Calculated properties

vdW-DF-cx run on Cu2CN2 (I4/mmm), -2.25% (100) biaxial strain finished: elastic strain energy = 3.951 meV per atom, direction-averaged in-plane stress σ_ip (positive for tension) = -2.663 GPa
PBE+D3(BJ) run on Nb3WS7Se (P3m1), +1% (0001) biaxial strain, out-of-plane dimension fixed finished: elastic strain energy = 2.434 meV per atom, direction-averaged in-plane stress σ_ip (positive for tension) = 2.363 GPa
PET-OMat-S+D3(BJ) (machine-learned potential) run on ordered Ga0.625Al0.375Se (P3m1), +2% (0001) biaxial strain finished: elastic strain energy = 6.584 meV per atom, direction-averaged in-plane stress σ_ip (positive for tension) = 2.083 GPa
DFT-PBEsol run on Sn2LaKO6 (P4/mmm), +2.4% (001) biaxial strain finished: elastic strain energy = 14.21 meV per atom, direction-averaged in-plane stress σ_ip (positive for tension) = 6.828 GPa
DFT-PBEsol run on tetragonal TiCaO3 perovskite, +1.5% uniaxial strain parallel to [100] finished: elastic strain energy = 1.897 meV per atom, tension-positive uniaxial stress = 3.659 GPa
PET-MAD-S 1.6+D3(BJ) (machine-learned potential) run on Sn2CdZnO6 (R3), +1.2% uniaxial strain parallel to [0001] finished: elastic strain energy = 0.843 meV per atom, tension-positive uniaxial stress = 1.834 GPa
PET-OMat-S (machine-learned potential) run on SnLiKN2 (P-4m2), +1% (100) biaxial strain finished: elastic strain energy = 1.199 meV per atom, direction-averaged in-plane stress σ_ip (positive for tension) = 1.070 GPa
SevenNet-l3i5 (machine-learned potential) run on ZrVSe4 (Pc), -0.8% biaxial strain in the (001) plane (remark: doubtful: it relaxed to a cell whose proportions differ from the given one's by over 8%) finished: elastic strain energy = 0.860 meV per atom, direction-averaged in-plane stress σ_ip (positive for tension) = -0.794 GPa
PET-OMat-S (machine-learned potential) run on 21R-SiC (R3m), +1.2% (0001) biaxial strain finished: elastic strain energy = 5.165 meV per atom, direction-averaged in-plane stress σ_ip (positive for tension) = 6.437 GPa
MACE-MPA-0 (machine-learned potential) run on TiTaO4 (Cmmm), -0.75% (100) biaxial strain finished: elastic strain energy = 1.674 meV per atom, direction-averaged in-plane stress σ_ip (positive for tension) = -3.229 GPa
PET-OMat-S (machine-learned potential) run on ordered Zr0.5Ti0.5Si (P2_1/m), -3% (100) biaxial strain finished: elastic strain energy = 29.42 meV per atom, direction-averaged in-plane stress σ_ip (positive for tension) = -9.937 GPa
PET-OMAD-S (machine-learned potential) run on W3Nb (P4/mmm), under +1.5% shear between [100] and [001] finished: elastic strain energy = 1.084 meV per atom, τ = 1.445 GPa
vdW-DF-cx run on ordered Mg0.5Zn0.5Te (R3m), -1% uniaxial strain parallel to [11-20] finished: elastic strain energy = 0.482 meV per atom, tension-positive uniaxial stress = -0.448 GPa
DFT-PBEsol run on PtSn2ZrSe8, two-dimensional (2D) nanosheet, biaxial strain ε_∥ = +1.5% finished: elastic strain energy = 3.662 meV per atom, mean in-plane stress (σ_xx + σ_yy)/2 (negative in compression) = 1.033 N/m
MACE-MPA-0 (machine-learned potential) run on FeNiSi2 (P21), -1.5% biaxial strain in the (001) plane finished: elastic strain energy = 6.610 meV per atom, direction-averaged in-plane stress σ_ip (positive for tension) = -6.805 GPa
MACE-MPA-0 (machine-learned potential) run on ordered Sn0.25Ge0.625Si0.125 (R3m), -1% (0001) biaxial strain finished: elastic strain energy = 1.659 meV per atom, direction-averaged in-plane stress σ_ip (positive for tension) = -1.046 GPa
revPBE run on ordered AlSe0.5S0.5, two-dimensional (2D) nanosheet, biaxial strain ε_∥ = +1% finished: elastic strain energy = 1.388 meV per atom, mean in-plane stress (σ_xx + σ_yy)/2 (negative in compression) = 0.902 N/m
MACE-MPA-0 (machine-learned potential) run on NiPt3GeSi3 (Pm), +0.8% (001) biaxial strain finished: elastic strain energy = 1.301 meV per atom, direction-averaged in-plane stress σ_ip (positive for tension) = 1.726 GPa
rigid-ion Morse (force field) run on ordered Mg0.25Zn0.75O (Pm), under +2.25% shear between [001] and [100] finished: elastic strain energy = 0.777 meV per atom, τ = 0.944 GPa
MACE-MPA-0+D3(BJ) (machine-learned potential) run on double perovskite TiLa2MgO6, under uniaxial strain of +3% in the [100] direction, other dimensions fixed finished: elastic strain energy = 9.767 meV per atom, tension-positive uniaxial stress = 8.390 GPa
optB88-vdW run on InSc2YN4 (I-4m2), +0.75% (001) biaxial strain finished: elastic strain energy = 1.499 meV per atom, direction-averaged in-plane stress σ_ip (positive for tension) = 2.454 GPa
Stillinger-Weber (force field) run on Zn3CdSe2Te2 (Pm), -1.2% (001) biaxial strain finished: elastic strain energy = 2.779 meV per atom, direction-averaged in-plane stress σ_ip (positive for tension) = -1.425 GPa
DFT-PBEsol run on AlLaO3 (Imma), +2.4% (001) biaxial strain finished: elastic strain energy = 15.04 meV per atom, direction-averaged in-plane stress σ_ip (positive for tension) = 9.186 GPa
PET-OMat-S (machine-learned potential) run on HfGe2Si3N8 (Cm), +1.6% uniaxial strain parallel to [001] finished: elastic strain energy = 2.934 meV per atom, tension-positive uniaxial stress = 5.717 GPa
DFT-PBEsol run on CsRbOs4O12 (I-4m2), -1% biaxial strain in the (001) plane (remark: doubtful: the cells may differ in a second way, such as a distortion that only some of them made, so their differences needn't come from the stated change) finished: elastic strain energy = 1.058 meV per atom
MACE-MPA-0+D3(BJ) (machine-learned potential) run on HgCs2F4 (I4/mmm), -1.5% (001) biaxial strain finished: elastic strain energy = 1.808 meV per atom, direction-averaged in-plane stress σ_ip (positive for tension) = -0.862 GPa
MACE-MPA-0 (machine-learned potential) run on Al6NbTi (C2/m), +1% (100) biaxial strain finished: elastic strain energy = 3.098 meV per atom, direction-averaged in-plane stress σ_ip (positive for tension) = 3.120 GPa
DFT-PBE run on Mg2PCl (R3m), +2.4% (0001) biaxial strain, out-of-plane dimension fixed finished: elastic strain energy = 9.548 meV per atom, direction-averaged in-plane stress σ_ip (positive for tension) = 2.341 GPa
MACE-MPA-0 (machine-learned potential) run on Bi4MnRuBa2 (I-4m2), +1% (001) biaxial strain finished: elastic strain energy = 0.803 meV per atom, direction-averaged in-plane stress σ_ip (positive for tension) = 0.398 GPa
SevenNet-l3i5 (machine-learned potential) run on GdYTe2 (P-6m2), -1.2% biaxial strain in the (11-20) plane finished: elastic strain energy = 2.420 meV per atom, direction-averaged in-plane stress σ_ip (positive for tension) = -1.047 GPa
EAM (force field) run on Fe4Co3Ni (Pmm2), +1% biaxial strain in the (010) plane finished: elastic strain energy = 2.081 meV per atom, direction-averaged in-plane stress σ_ip (positive for tension) = 2.859 GPa
DFT-PBEsol run on rhombohedral LaGaO3 (R-3c), -1.5% biaxial strain in the (0001) plane finished: elastic strain energy = 6.561 meV per atom, direction-averaged in-plane stress σ_ip (positive for tension) = -5.801 GPa